First-principles data

BaIrAs₂(001) surface (Cmcm, No. 63), film thickness 4.5 Å
functional: HSEsol
remark: doubtful
workfunction: 2.92 eV

Au₈Sb, film with its surfaces parallel to the (110) planes, thickness ≈ 13 Å
functional: EV93
workfunction: 4.28 eV

PdCu₃(100) surface (I4/mmm, No. 139), film thickness 9.2 Å
functional: r2SCAN+SOC
workfunction: 4.71 eV

Sr₂LaAg₆, film with its surfaces parallel to the (101̄0) planes, approximately 14 Å in thickness, {11-20}-oriented in the parent hexagonal frame, cadmium in place of the outermost silver
functional: HSE06
workfunction: 3.52 eV

TiNiAl₂(112̄0) surface (P3m1, No. 156), film thickness 8.4 Å
functional: PBEsol
workfunction: 3.60 eV

Mg₃La, film with its surfaces parallel to the (0001) planes, thickness ≈ 8 Å
functional: vdW-DF-cx
remark: doubtful
workfunction: 2.60 eV

Pd₇Ag₂, film with its surfaces parallel to the (101̄1) planes, slab thickness ca. 11 Å, Miller indices {311} in the underlying cubic lattice, Cd substitution at the outermost Ag positions
functional: PBEsol
workfunction: 4.76 eV

La4Sc, (110) film, about 8 Å thick ({100} on the underlying cubic axes), with Lu for the outermost La
functional: HISS
workfunction: 2.80 eV

Nb₂Co(101) surface (I4/mcm, No. 140), film thickness 7.7 Å
functional: r2SCAN
workfunction: 4.10 eV

Pd₅In₂Ge(100) surface (Pbam, No. 55), film thickness 5.6 Å
functional: r2SCAN+SOC
workfunction: 4.54 eV

NbNi₈, film with its surfaces parallel to the (100) planes, roughly 11 Å in thickness, corresponding to a {110} face of the cubic parent
functional: PBEsol
workfunction: 4.86 eV

Ni₂AuIn₄(101̄1) surface (R3̄m, No. 166), film thickness 10.7 Å
functional: LDA
workfunction: 4.11 eV

Ba₂AgCu(112̄0) surface (R3m, No. 160), film thickness 9.2 Å
functional: r2SCAN
workfunction: 2.51 eV

LaYBC₂(100) surface (I4mm, No. 107), film thickness 7.5 Å
functional: WC
remark: doubtful: the cells may differ in a second way, such as a distortion that only some of them made, so their differences needn't come from the stated change
workfunction: 2.74 eV

trititanium aluminide (Ti₃Al) (I4/mmm, No. 139), (100) surface plane, film thickness 3.9 Å
functional: PBEsol
workfunction: 3.77 eV

MgZrRhZn(110) surface (F4̄3m, No. 216), film thickness 4.5 Å
functional: PBEsol
workfunction: 3.75 eV